| formula | space group | system | functional | remark | result |
|---|---|---|---|---|---|
| gas-phase reaction GaH2(SMe) → GaH + MeSH | - | - | r2SCAN-D4//PBE0-D3(BJ) | not checked against measurements | reaction enthalpy at 298 K 173.6 kJ/mol |
| perovskite SrTiO3 with 1 Sr replaced by La and 1 Ti by Al in a supercell of 4 formula units | - | lowest arrangement found, (001) film clamped to the lattice of SrVO3, space group P2, pseudocubic axes a ≤ b, single domain at 0 K and fixed strain | GGA-PBEsol | the same calculation in r2SCAN+rVV10 missed its lab check; for one orientation of the dopants; omits the quantum motion that keeps real SrTiO3 non-polar | ΔD/(ε_0 ΔE) normal to the film between E = ±1 MV/cm 74.7; induced out-of-plane polarisation at a field of 1 MV/cm, in the stiffer sense 6.45 μC cm⁻²; stored energy density U (E = 1 MV/cm, out of plane, stiffer polarity) 3.14 J/cm³ |
| H at an interstitial site in amorphous InGaZnO4 formed by cooling at 3 K/ps | - | 168-atom cell, configuration 1, Fermi energy at the conduction band edge, ½H2 reference | HSE | a learned potential made the glass; not checked against measurements; includes a lasting rearrangement of the glass | ΔE_f of OH adjacent to two trapped electrons at its lowest-energy site (q = -1) 0.24 eV |
| gaseous (CF3)2CFOCH2 | - | - | ωB97M-V//ωB97X-D3(BJ) | not checked against measurements | adiabatic electron affinity (rearranged anion) 2.70 eV |
| aqueous [InCl2(H2O)4]⁺ | - | octahedral, singlet | B3LYP-D4/C-PCM with 12 explicit outer waters | - | mean bond length ⟨In–Cl⟩ 2.492 Å; mean In–O(H2O) bond length 2.236 Å; n_HB donated to outer-shell waters 8; H-bond count with outer waters (solute as acceptor) 3 |
| Cu2O(100) with 5.6×10¹⁴ cm⁻² bridging OH (copper native oxide model) | - | reaction O-H* + Ru(PhEt)(Et-chd) → O-Ru(Et-chd)(PhEt·H)* (Ru(PhEt)(Et-chd) = (1-ethyl-1,4-cyclohexadiene)(ethylbenzene)ruthenium), lateral cell area: 1.43 nm² | r2SCAN+rVV10 | - | d_TS(H–C) of the bond formed in the reaction 1.34 Å; d_TS(Ru–O) of the bond formed in the reaction 2.24 Å; d_TS(O–H) of the bond cleaved in the reaction 1.30 Å; lower bound on ν_imag of the transition state 1154 cm-1 |
| tetragonal Nb4N3 | I4/mmm | Al solute, Δμ_i ≤ 0 and vacancy E_f ≥ 0 as the only bounds on the rich limits, no limits from other compounds | PBEsol on r2SCAN geometries | not checked against measurements | equilibrium interstitial diffusion activation energy Q in the Nb-rich limit, measured from its lowest-energy site 7.03 eV; equilibrium interstitial diffusion activation energy Q in the N-rich limit, measured from its lowest-energy site 9.07 eV |
| bare Rh(111) | - | N atom (bonded to 2 C and Zr) of intact adsorbed Zr(NMe2)4, coverage 1.01 per nm² | r2SCAN ΔSCF on r2SCAN+rVV10 geometries | not checked against measurements | initial-state part of the N 1s shift (relative to N bonded to 2 C and Zr in gaseous Zr(NMe2)4, after adding the adsorbate-free surface's work function) 1.70 eV |
| bare Co(0001) | - | tetrakis(dimethylamido)titanium adsorbed, 0.84 nm² cell | transition-state theory on rev-vdW-DF2//r2SCAN+rVV10 | this method missed its lab check on desorption; crowded by its periodic images | k_B T² d ln k_des/dT for molecular desorption at 250 °C 1.71 eV; log10(k_des/s⁻¹) for molecular desorption at 150 °C 2.1; log10(k_des/s⁻¹) for molecular desorption at 250 °C 6.0; log10(k_des/s⁻¹) for molecular desorption at 350 °C 8.6; log10(k_des/s⁻¹) for molecular desorption at 450 °C 10.5 |
| Er-doped wurtzite AlN with Er on 41.7% of cation sites | - | cell and ions relaxed to zero stress, one Al28Er20N48 SQS cell, single ferroelectric domain | GGA-PBEsol | not checked against measurements | e33 2.31 C/m2; e31 -0.74 C/m2; e15 -0.34 C/m2; effective e31 of a clamped film -2.28 C/m2 |
| Al(C2H5)2Cl adsorbed on Al-terminated Al3Ta(110) | - | - | rev-vdW-DF2 | this method missed its lab check; some starts fell apart, so it may be short-lived | ΔE_ads (negative for stable adsorption) -1.70 eV; formation energy relative to Al(s), CH4(g), HCl(g) and H2(g) 0.02 eV |
| free-standing (101) slab of tetragonal (P42/nmc) Hf0.5Zr0.5O2 with 5 cation layers | - | Miller indices referred to a 3.6 × 3.6 × 5.2 Å cell, alternating Hf and Zr planes, 1 O each replaced by 2 Cl per surface per 45 Å² cell | one-shot HSE06 on r2SCAN+rVV10 orbitals and geometries | not checked against measurements | surface energy (mean of both faces, relative to the crystal and free HCl and H2O at 0 K) 0.5 J m⁻²; ΔE vs. bulk m-phase (P21/c) and free HCl and H2O at 0 K 255.4 meV per cation; energy of the parent bulk crystal relative to the bulk monoclinic (P21/c) phase 125.9 meV per cation; oxygen-to-chlorine substitution energy of the bare film per O replaced by 2 Cl (reactant HCl, byproduct H2O, negative if favorable) -2.025 eV; ionisation energy minus that of the adsorbate-free film (taken from the bulk valence band edge, mean of both sides) 1.09 eV |
| amorphous In-Ga-Zn oxide (In:Ga:Zn = 3:1:2) | - | O atom (bonded to 1 In, 1 Ga and 1 Zn at 1.82 to 2.08 Å), defect-free, quenched sample 3 | r2SCAN with semicore states | such values missed their lab check; a learned potential made the glass | ¹⁷O QCC (C_Q) 4.87 MHz |
| SiH(OH)2–OSiH3 in an aqueous environment | - | prior to attack on the bond marked by the dash | B3LYP-D4/C-PCM | - | d(Si–O) for the bond to the leaving group 1.625 Å |
| Ti(CH3)/C49-TiSi2(021) (Si-terminated, a < c < b) | - | - | RPBE//rev-vdW-DF2 | the same calculation in rev-vdW-DF2 missed its lab check | formation energy, ΔE_form, using solid Ti, CH4 gas and H2 gas as references -0.03 eV |
| surface decomposition of CH3NHC* to CH2NHC* + H* on the Si termination of CoSi2(111) | - | - | rev-vdW-DF2 | this method missed its lab check | forward activation barrier from the adsorbed reactant 1.59 eV |